Calculated properties

Calculations on a 2D form of ordered MoS0.5Se1.5 in P21/m, monoclinic (2 layers) with HSE06@PBE yield a VBM depth below vacuum of 5.55 eV.

With vdW-DF-cx, we obtain for the (11-20) surface of CoCu in P-6m2, hexagonal (5.0 Å film) a D(E) averaged from about 0.2 eV below to about 0.2 eV above EF of 1.160 states/eV per atom, a spin polarisation near the Fermi level of -71.30 % and a largest on-site spin moment of 1.879 μ_B.

With PBE, we obtain for Hf2ZrTiO8 in Pmm2 a cell volume per atom of 20.1 Å^3/atom.

With PBE, we obtain for the (001) surface of Ta2CrSi6 in C222 (6.5 Å film) (remark: doubtful) a workfunction of 4.09 eV.

With PBE, we obtain for the (100) surface of ordered In0.2Al0.8Sb in Imm2, orthorhombic (4.5 Å film) a mean nearest-neighbour (NN) spacing of 2.666 Å, a vertical distance between the film's topmost and bottommost nuclei of 3.031 Å and a shortest interatomic contact of 2.643 Å.

Calculations on theta-TaN in P-6m2 with optB86b-vdW yield a computed electronic band gap of 0.00 eV. As measured, TaN (ε, hexagonal B35) has a band gap of 0 eV (a metal, no gap).

Calculations on the (110) surface of L10 NiFe in P4/mmm, tetragonal (10.5 Å film) with WC yield a net spin moment of 1.67 μ_B/atom.

With PBEsol, we obtain for AgAuIn2O4 in P-6m2 (remark: without LO-TO splitting) a highest phonon wavenumber at q = 0 (without LO–TO splitting) of 643 cm-1.